Calculated properties

At the rev-vdW-DF2 level, cubic VFe₄Pd (F4̄3m) (remark: doubtful) shows a magnetic moment per atom of 1.0 μ_B/atom.